DFT results

We ran RPBE on the (130) surface of BaYCuS3 (Cmcm) and found that its adsorption energy of O by RPBE is 1.55 eV, its adsorption energy of CO by RPBE is -0.43 eV and its adsorption energy of O less that of CO by RPBE is 1.98 eV.

When the (001) surface of MgFeGaO4 (Imma) is calculated with RPBE, the adsorption energy of O by RPBE is -0.88 eV.

When the (11-20) surface of FeCo4Al (P3m1) (slab: large) is calculated with RPBE, the adsorption energy of O by RPBE is -0.455 eV.

When a (001) slab of KPdSn<sub>3</sub> (I4mm) is calculated with RPBE, the adsorption energy of O by RPBE is 0.58 eV, the adsorption energy of CO by RPBE is -0.62 eV and the adsorption energy of O less that of CO by RPBE is 1.21 eV.

We ran RPBE on LiIr<sub>3</sub> (Imm2) and found that its adsorption energy of O by RPBE is -0.48 eV and its adsorption energy of N by RPBE is -1.04 eV.

When a (10-10) slab of D019 Mn<sub>3</sub>Ge is calculated with RPBE, the adsorption energy of O by RPBE is -0.83 eV, the adsorption energy of N by RPBE is -1.01 eV and the adsorption energy of N less that of O by RPBE is -0.176 eV.

We ran RPBE on a (11-2) slab of Co<sub>4</sub>OsAl (C2/m) (remark: relaxed again to a c axis 23% longer than its try's) and found that its adsorption energy of O by RPBE is -0.202 eV.

We ran RPBE on a (11-3) slab of CaAu<sub>2</sub>Al<sub>3</sub> (C2/m) and found that its adsorption energy of O by RPBE is -1.91 eV.

When a (001) slab of GdNi<sub>2</sub>Ge<sub>2</sub> (I4/mmm) (slab: large) is calculated with RPBE, the adsorption energy of O by RPBE is -1.186 eV.

When a (010) slab of Mg<sub>2</sub>Pd<sub>5</sub>Te (Pbam) is calculated with RPBE, the adsorption energy of O by RPBE is 0.856 eV, the adsorption energy of OOH by RPBE is 3.12 eV and the adsorption energy of O less that of OOH by RPBE is -2.26 eV.

We ran RPBE on a (001) slab of Pd<sub>7</sub>Se<sub>4</sub> (P2<sub>1</sub>2<sub>1</sub>2) and found that its adsorption energy of O by RPBE is 1.80 eV, its adsorption energy of C by RPBE is 2.72 eV and its adsorption energy of C less that of O by RPBE is 0.914 eV.

When a (10-1) slab of Au<sub>5</sub>Sn<sub>2</sub> (C2/m) (slab: large) is calculated with RPBE, the adsorption energy of O by RPBE is 1.09 eV, the adsorption energy of OH by RPBE is 0.02 eV and the adsorption energy of O less that of OH by RPBE is 1.07 eV.

We ran RPBE on the (111) surface of Ni7Pt (Fm-3m) and found that its adsorption energy of O by RPBE is 0.027 eV.

When the (111) surface of Ti2BeB3 (Pmm2) is calculated with RPBE, the adsorption energy of O by RPBE is -2.43 eV.

We ran RPBE on a (0001) slab of CsMo<sub>3</sub>S<sub>3</sub> (P6<sub>3</sub>/m) (slab: large) (remark: relaxed again to a volume 10% larger than its try's) and found that its adsorption energy of O by RPBE is -1.51 eV.

When a (0001) slab of Sc<sub>10</sub>Ge<sub>3</sub>Sb<sub>3</sub> (P-62m) is calculated with RPBE, the adsorption energy of O by RPBE is -3.248 eV.